With r²SCAN+rVV10, we obtain for FrYbCl3 in Pm-3m a vibrational free energy F_vib at T = 50 K of 18 meV atom⁻¹, a vibrational free energy F_vib at T = 100 K of 9 meV atom⁻¹, a vibrational free energy F_vib at T = 200 K of -23 meV atom⁻¹, a vibrational free energy F_vib at T = 298 K of -66 meV atom⁻¹, a vibrational free energy F_vib at T = 600 K of -243 meV atom⁻¹ and a vibrational free energy F_vib at T = 1000 K of -538 meV atom⁻¹. Calculations on Na2MgCl4 in Pbam with r2SCAN yield a vibrational free energy F_vib at T = 50 K of 30 meV atom⁻¹, a vibrational free energy F_vib at T = 100 K of 26 meV atom⁻¹, a vibrational free energy F_vib at T = 200 K of 7 meV atom⁻¹, a vibrational free energy F_vib at T = 298 K of -23 meV atom⁻¹, a vibrational free energy F_vib at T = 600 K of -157 meV atom⁻¹ and a vibrational free energy F_vib at T = 1000 K of -396 meV atom⁻¹. Calculations on Na2Cr2O7 in P-1 with r2SCAN yield a vibrational free energy F_vib at T = 50 K of 71 meV atom⁻¹, a vibrational free energy F_vib at T = 100 K of 68 meV atom⁻¹, a vibrational free energy F_vib at T = 200 K of 54 meV atom⁻¹, a vibrational free energy F_vib at T = 298 K of 33 meV atom⁻¹, a vibrational free energy F_vib at T = 600 K of -66 meV atom⁻¹ and a vibrational free energy F_vib at T = 1000 K of -252 meV atom⁻¹. With r²SCAN+rVV10, we obtain for ordered NiPSe1.5S1.5 in P1 a vibrational free energy F_vib at T = 50 K of 43 meV atom⁻¹, a vibrational free energy F_vib at T = 100 K of 40 meV atom⁻¹, a vibrational free energy F_vib at T = 200 K of 24 meV atom⁻¹, a vibrational free energy F_vib at T = 298 K of -1 meV atom⁻¹, a vibrational free energy F_vib at T = 600 K of -118 meV atom⁻¹ and a vibrational free energy F_vib at T = 1000 K of -332 meV atom⁻¹. With r2SCAN, we obtain for Ti5Ga3 in P63/mcm a vibrational free energy F_vib at T = 50 K of 36 meV atom⁻¹, a vibrational free energy F_vib at T = 100 K of 34 meV atom⁻¹, a vibrational free energy F_vib at T = 200 K of 19 meV atom⁻¹, a vibrational free energy F_vib at T = 298 K of -6 meV atom⁻¹, a vibrational free energy F_vib at T = 600 K of -126 meV atom⁻¹ and a vibrational free energy F_vib at T = 1000 K of -343 meV atom⁻¹. Calculations on SrCaTi2Ge2O10 in P21 with r2SCAN yield a vibrational free energy F_vib at T = 50 K of 70 meV atom⁻¹, a vibrational free energy F_vib at T = 100 K of 69 meV atom⁻¹, a vibrational free energy F_vib at T = 200 K of 60 meV atom⁻¹, a vibrational free energy F_vib at T = 298 K of 44 meV atom⁻¹, a vibrational free energy F_vib at T = 600 K of -39 meV atom⁻¹ and a vibrational free energy F_vib at T = 1000 K of -204 meV atom⁻¹. With r2SCAN, we obtain for CaZnSi2N4 in I-4 a vibrational free energy F_vib at T = 50 K of 89 meV atom⁻¹, a vibrational free energy F_vib at T = 100 K of 88 meV atom⁻¹, a vibrational free energy F_vib at T = 200 K of 82 meV atom⁻¹, a vibrational free energy F_vib at T = 298 K of 70 meV atom⁻¹, a vibrational free energy F_vib at T = 600 K of 1 meV atom⁻¹ and a vibrational free energy F_vib at T = 1000 K of -142 meV atom⁻¹. Calculations on MgCd3Te4 in P-43m with r²SCAN+rVV10 yield a vibrational free energy F_vib at T = 50 K of 20 meV atom⁻¹, a vibrational free energy F_vib at T = 100 K of 12 meV atom⁻¹, a vibrational free energy F_vib at T = 200 K of -18 meV atom⁻¹, a vibrational free energy F_vib at T = 298 K of -60 meV atom⁻¹, a vibrational free energy F_vib at T = 600 K of -231 meV atom⁻¹ and a vibrational free energy F_vib at T = 1000 K of -517 meV atom⁻¹.